| crystal | symmetry | system | observed | theory | result |
|---|---|---|---|---|---|
| zinc silicon nitride | #160 | under 6 GPa | - | PBE+D3(BJ) | relative volume change -3.046 % |
| scandium yttrium aluminum nitride (Sc3Y2AlN6) | #8 | - | - | GGA-PBEsol | heat of formation -1.77 eV/atom |
| HgTe | P3221 | - | HgTe (F-43m): band gap = 0.0 eV (300 K) | HSE | calculated smallest direct gap 1.083 eV |
| CaCuOS | Pmmm | at 15 GPa | - | GGA-PBE | length of lattice vector a 3.301 Å; length of lattice vector b 4.092 Å; c 4.214 Å; crystallographic density Dx 4.426 g cm⁻³; mean nearest-neighbour (NN) spacing 2.207 Å; smallest first-neighbour distance of calcium 2.628 Å |